Calculated properties

1. silver metavanadate (AgVO3) (R-3, no. 148): r2SCAN meta-GGA hole effective mass mh* harmonically averaged over directions 1.970 m0
2. BaSrGa4O8 (P1), on the lattice of BaSrAl4O8: r2SCAN meta-GGA hole effective mass mh* harmonically averaged over directions 1.333 m0
3. BiLi3Se4 (I-42m, no. 121): vdW-DF-cx hole effective mass mh* harmonically averaged over directions 0.433 m0
4. ZnSiO3 (Pnma): PBEsol+U hole effective mass mh* harmonically averaged over directions 2.020 m0
5. AuBGeS4 (I-4, no. 82): WC hole effective mass mh* harmonically averaged over directions 1.134 m0
6. sodium trichloride (NaCl3) (R-3m, no. 166): r2SCAN meta-GGA (remark: doubtful) hole effective mass mh* harmonically averaged over directions 2.292 m0
7. C11H7N (P2_1, no. 4), biaxially strained by +1.5% in the (001) plane: r²SCAN+D3(BJ) hole effective mass mh* harmonically averaged over directions 2.859 m0
8. CdCsFeH6Rb (P3m1, no. 156): DFT-LDA (remark: doubtful) hole effective mass mh* harmonically averaged over directions 7.037 m0
9. C2N2Te3 (Pnma, no. 62), biaxially strained by +2.4% in the (100) plane: r²SCAN+D3(BJ) (remark: doubtful) hole effective mass mh* harmonically averaged over directions 1.531 m0
10. ZrGeO4 (R-3m): DFT (PBEsol) hole effective mass mh* harmonically averaged over directions 0.961 m0, Hill shear modulus 64.09 GPa, Young's modulus (Voigt–Reuss–Hill average) 175.0 GPa, second-order elastic constant C11 332.0 GPa, second-order elastic constant C12 178.0 GPa
11. C23H6F10O2S2 (P-1, no. 2), at 2 gigapascals: DFT-LDA (remark: doubtful) hole effective mass mh* harmonically averaged over directions 2.243 m0
12. InGa2Al2P5 (C222): r2SCAN meta-GGA hole effective mass mh* harmonically averaged over directions 0.292 m0, E − E(I-4m2 ordering) -4.382 meV atom⁻¹
13. Bi2O2Se3Sr2 (C2/m, no. 12), biaxially strained by +3% in the (001) plane: r2SCAN meta-GGA (remark: doubtful) hole effective mass mh* harmonically averaged over directions 0.377 m0
14. Al4As4B3P3 (R3m, no. 160), [0001] axis strained uniaxially by -0.75%: AK13 hole effective mass mh* harmonically averaged over directions 0.353 m0
15. BrCaHO (P6_3mc, no. 186): MGGAC hole effective mass mh* harmonically averaged over directions 1.148 m0
16. MgO8Zn7 (Cm, no. 8): vdW-DF-C09 hole effective mass mh* harmonically averaged over directions 0.596 m0
17. FrK2NbO4 (I-42m, no. 121): SCAN+rVV10 hole effective mass mh* harmonically averaged over directions 3.034 m0
18. In2Na2S3Te (C2, no. 5), lattice parameters set to Ag2In2S3Te values: AM05 (remark: doubtful) hole effective mass mh* harmonically averaged over directions 0.599 m0
19. Cd2HgMg3Se6 (P3m1, no. 156), at 2 gigapascals: DFT-LDA hole effective mass mh* harmonically averaged over directions 0.308 m0
20. CaSn2Te3 (P-3m1, no. 164), biaxially strained by -1% in the (0001) plane: DFT (PBEsol) hole effective mass mh* harmonically averaged over directions 0.116 m0, energy relative to the unstrained structure 1.378 meV atom⁻¹, direction-averaged in-plane stress σip (positive for tension) -0.647 GPa
21. Ge3Mg4Se5Te2 (R3m, no. 160), biaxially strained by -2% in the (0001) plane: DFT (PBEsol) hole effective mass mh* harmonically averaged over directions 0.461 m0, energy relative to the unstrained structure 6.618 meV atom⁻¹, direction-averaged in-plane stress σip (positive for tension) -2.395 GPa
22. gamma-NOTa: DFT (PBEsol) (remark: doubtful) hole effective mass mh* harmonically averaged over directions 1.058 m0
23. Cd4Se3Sn2Te3 (Cm, no. 8): DFT (PBEsol) hole effective mass mh* harmonically averaged over directions 0.523 m0
24. 3R-CCl2Lu2: r²SCAN+D3(BJ) (remark: doubtful) hole effective mass mh* harmonically averaged over directions 0.980 m0
25. AsCd3Cl3 (Pm, no. 6): r2SCAN meta-GGA hole effective mass mh* harmonically averaged over directions 0.303 m0, Hill shear modulus 6.21 GPa, Young's modulus (Voigt–Reuss–Hill average) 16.16 GPa, Poisson's ratio (Voigt–Reuss–Hill average) 0.302, vL (polycrystal) 2.356 km/s
26. BiGaTe2 (R-3m, no. 166): GAM hole effective mass mh* harmonically averaged over directions 0.155 m0
27. S8SnTi2Zr (P3m1, no. 156): r2SCAN meta-GGA hole effective mass mh* harmonically averaged over directions 1.040 m0
28. Br2Cl2I2Rb2Te (C2/m, no. 12): r2SCAN meta-GGA hole effective mass mh* harmonically averaged over directions 1.134 m0
29. C24H16S2 (P21/c), at 1.5 GPa: DFT-LDA hole effective mass mh* harmonically averaged over directions 2.105 m0
30. Au4Fr3Rb (Pmmm, no. 47): DFT (PBEsol) hole effective mass mh* harmonically averaged over directions 0.163 m0, Hill shear modulus 8.57 GPa, Young's modulus (Voigt–Reuss–Hill average) 21.76 GPa, Poisson's ratio (Voigt–Reuss–Hill average) 0.270, vL (polycrystal) 1.754 km/s
31. BaBiHgRb (F-43m, no. 216): optB88-vdW hole effective mass mh* harmonically averaged over directions 0.422 m0
32. 1T-platinum disulfide, sheared by +4.5% between the [11-20] and [0001] axes: TASK (remark: doubtful) hole effective mass mh* harmonically averaged over directions 0.525 m0